Calculated properties

When TiMo₂V (space group F4̄3m, no. 216) is calculated with DFT (r2SCAN), the atomic volume is 15.1 Å^3/atom.